Formula	Symmetry	System	Method	Remark	Result
Zr2TaTe6	C2/m	-	DFT-r2SCAN	doubtful: it includes the strain energy of another functional's geometry	ΔHf -0.81 eV atom⁻¹
CoGa5Rh4	P4/mmm, tetragonal	-	PBEsol+DMFT	-	largest persistent d-electron local moment in the paramagnet 0.324 Bohr magnetons; largest instantaneous d-shell magnetic moment 1.408 Bohr magnetons; effective mass enhancement 1.353
TaW5	C2/m, monoclinic	(100) surface plane, 9.5 Å film	HSE12s	-	calculated electronic band gap 0.00 eV
LaNa2Se4Y	P2/m, monoclinic	neutral Na vacancy (site 2 of 2), 32-atom cell	DFT-PBEsol	doubtful: the moment doesn't fit the electron count, so bands are partly filled on this k-mesh	M_tot per cell 0.643 Bohr magnetons; maximum spin magnetic moment on a single atom 0.062 Bohr magnetons
MgHfPtPd	F-43m	-	DFT-HSE06	doubtful: it includes the strain energy of another functional's geometry	ΔHf -1.00 eV atom⁻¹
chalcopyrite zinc germanium arsenide	-	Si substituting for Zn, 1 in 16	DFT (LDA)	doubtful: it includes the strain energy of another functional's geometry	energy of substitution 1.19 eV
Y2Zr2N3	C2/m	-	r2SCAN+D3(BJ)-ATM+SOC	doubtful: it includes the strain energy of another functional's geometry	ΔHf -1.73 eV atom⁻¹
C8Si5Zr3	P3m1, trigonal	As substituting for C (site 5 of 8), 1 in 24	r2SCAN+D3(BJ)	-	M_tot per cell 1 Bohr magnetons; maximum spin magnetic moment on a single atom 0.144 Bohr magnetons